Computed values

Calculations on ZrF4* + AlI2* → AlFI2* + ZrF3* on the Al-terminated (110) surface of D0₂₃ ZrAl3 with harmonic transition-state theory on r2SCAN+rVV10//rev-vdW-DF2 (remark: the same calculation in rev-vdW-DF2 missed its lab check on barriers) yield a log10 of the forward rate constant in s⁻¹ (200 °C, per site at unit coverages) of 3.9, a log10 of the forward rate constant in s⁻¹ (300 °C, per site at unit coverages) of 5.6, a log10 of the forward rate constant in s⁻¹ (400 °C, per site at unit coverages) of 6.8 and a log10 of the backward rate constant in s⁻¹ (300 °C, per site at unit coverages) of 9.7.
With harmonic transition-state theory on rev-vdW-DF2, we obtain for the reaction Al(Me-amd)(CH3)* → Al(Me-amd)* + CH3* on Al-terminated Ni2Al3(10-11) (Me-amd: N,N'-dimethylacetamidinate) (remark: this method missed its lab check on barriers; the saddle has no imaginary mode on a rigid slab) a log10 of the forward rate constant in s⁻¹ (200 °C) of -2.7, a log10 of the forward rate constant in s⁻¹ (300 °C) of -0.1, a log10 of the forward rate constant in s⁻¹ (400 °C) of 1.7 and a log10 of the backward rate constant in s⁻¹ (300 °C, per site at unit coverages) of 2.1.
Calculations on the reaction Ir(cod)(Cp)* + O* → Ir(cyclo[CCHCHCHCH])(cod)* + OH* on Ir(211) precovered with 7.7 O per nm² (1.82 nm² cell, cod: 1,5-cyclooctadiene) with harmonic transition-state theory on optB88-vdW//rev-vdW-DF2 (remark: the same calculation in rev-vdW-DF2 missed its lab check on clean surfaces' barriers; the barrier may be too low, as DFT didn't follow the whole path; may be too fast, as any rise to the separated fragments isn't counted) yield a log10 of the forward rate constant in s⁻¹ (200 °C, per site at unit coverages) of 6.0, a log10 of the forward rate constant in s⁻¹ (300 °C, per site at unit coverages) of 7.2 and a log10 of the forward rate constant in s⁻¹ (400 °C, per site at unit coverages) of 8.1.
With harmonic transition-state theory on optB88-vdW//rev-vdW-DF2, we obtain for the elementary step Ru(cyclo[CH2CHCHCHCHCH])(CO)3(ads) → Ru(CO)3(ads) + cyclo[CH2CHCHCHCHCH](ads) on the Ru(10-15) surface (remark: the same calculation in rev-vdW-DF2 missed its lab check on barriers; an adsorbate's ring lies on the surface, and has nearly left its metal) a log10 of the forward rate constant in s⁻¹ (200 °C) of 9.6, a log10 of the forward rate constant in s⁻¹ (300 °C) of 10.2 and a log10 of the forward rate constant in s⁻¹ (400 °C) of 10.6.